At the PBEsol+DMFT level, the (001) CoZrGe surface (Pnma) (slab thickness = 10.7 Å) shows a largest paramagnetic-state d-shell local moment at long times of 0.374 μB, a max. d-shell μ_inst of 1.460 μB and a QP mass enhancement of 1.315.

At the PBEsol+DMFT level, Al-site Ir (Ir(Al)) in Al2CuO4 spinel (25% Ir substitution) shows a largest paramagnetic-state d-shell local moment at long times of 0.960 μB and a max. d-shell μ_inst of 0.986 μB.

According to PBEsol+DMFT, the (100) Co2FeScSb2 surface (Pmn21) (slab thickness = 8.3 Å) has a largest paramagnetic-state d-shell local moment at long times of 2.417 μB and a max. d-shell μ_inst of 2.670 μB.

According to PBEsol+DMFT, a (100) slab of MnScSi (≈8-Å-thick layer with the outermost Mn substituted by Cr, indices in the ordered crystal's lattice basis) has a largest paramagnetic-state d-shell local moment at long times of 3.384 μB and a max. d-shell μ_inst of 3.647 μB.

According to PBEsol+DMFT, Fe3MnNi4 (I4/mmm) has a largest paramagnetic-state d-shell local moment at long times of 2.887 μB and a max. d-shell μ_inst of 3.224 μB.

At the PBEsol+DMFT level, neutral Sn on the In site (Sn(In)) in SnIn2MnO6 (R-3) (supercell of 30 atoms) (remark: not the ground state) shows a largest paramagnetic-state d-shell local moment at long times of 4.841 μB and a max. d-shell μ_inst of 4.857 μB.

According to PBEsol+DMFT, Fe3MnN4 (I-42m) has a largest paramagnetic-state d-shell local moment at long times of 0.895 μB and a max. d-shell μ_inst of 2.128 μB.

According to PBEsol+DMFT, Ni-site Au (Au(Ni)) (site 2 of 2) in Al4Ni3Co (Pmmm) (substitution level 1/12) has a largest paramagnetic-state d-shell local moment at long times of 0.265 μB and a max. d-shell μ_inst of 1.345 μB.